At the PBEsol+SOC level, Ni4Pt7 (100) (space group P-1, #2) (4.5 Å thick layer) shows a DOS within ~0.2 eV of EF of 1.840 states/eV per atom, a highest spin moment of any atom of 0.708 μB and a maximum magnitude of the site-projected orbital moment of 0.068 μB.
At the PBEsol level, a neutral Ge vacancy (next to 3 S and 3 Te) in Sn2Ge2STe3 (space group R3m) (32-atom cell, from the pure elements) shows a formation energy of 0.4 eV.
According to r2SCAN+D3(BJ)-ATM, antiperovskite GeOSr3 (100) (space group Pnma, #62) (7.1 Å thick layer) has an E_vac − E_VBM of 2.0 eV.
At the HISS level, Ga6HfTi5 (space group Immm, #71) shows a calculated band gap of 0.0 eV.
According to HSEsol, LiFePO4 (space group Cmcm) has a calculated occupied-unoccupied gap of 3.067 eV and a highest spin moment of any atom of 3.571 μB. Experiment gives LiFePO4 (olivine, Pnma) an ordered moment of 3.8 μB (for Fe, neutron diffraction).
According to PBEsol, BiSe3Sn (space group P21/m, #11) has a cell volume per atom of 28 Å3/atom.
At the PET-OMat-S (machine-learned potential) level, PtY2 (space group Pnma, #62) shows a ΔEf of -0.9 eV atom⁻¹.
According to optB86b-vdW, FeRu2Sn3 (space group Imma) (remark: doubtful: it includes the strain energy of another functional's geometry) has a ΔEf of -0.1 eV atom⁻¹.
At the SevenNet-l3i5 (machine-learned potential) level, Si incorporated on the Pd sublattice (Si_Pd) in Pd2Ta (space group Immm, #71) (1 in every 18 substituted) shows a substitution energy E_sub of 0.1 eV.
According to PET-OMat-S (machine-learned potential), Mg incorporated on the Pd sublattice (Mg_Pd) (site 2 of 3) in vysotskite (palladium sulfide) (1 in every 16 substituted) has a substitution energy E_sub of -1.4 eV.
According to PBEsol, In incorporated on the Ge sublattice (In_Ge) (site 4 of 7) in Ge7SeSnTe7 (space group P1, #1) (1 in every 14 substituted) has a lattice constant a of 4.163 Å, a b lattice parameter of 7.370 Å, a unit-cell edge length c of 14.55 Å, an average bond length at the dopant site (6 nearest neighbors) of 3.059 Å and a relative change in volume per atom of 0.201 %.
At the vdW-DF2 level, CdMgTe4Zn2 (11-20) (space group P3m1, #156) (6.6 Å thick layer) (remark: doubtful: it includes the strain energy of another functional's geometry) shows an E_surf of 0.3 J/m^2.
According to HSE06, a neutral Si vacancy defect (Vac_Si) (site 1 of 2) in BaMn2O14Si4Sr2 (space group C2, #5) (46-atom supercell, elemental reference states) (remark: doubtful) has a formation energy of 11.8 eV.
At the r2SCAN level, the (100) surface of Ga2AlP2Sb (space group Imm2) (8.0 Å film) shows an E_vac − E_VBM of 5.4 eV.
At the r2SCAN+rVV10 level, Ir substituting for Mg (4-fold site) in Mg2SiO4 (space group Cmc21) (1 in 12) shows a substitution energy E_sub of 7.5 eV.
According to PBEsol, a neutral Si vacancy defect (Vac_Si) in CaSiZn (space group P63/mmc, #194) (24-atom simulation cell) has a DOS within ~0.4 eV of EF of 0.373 states/eV per atom.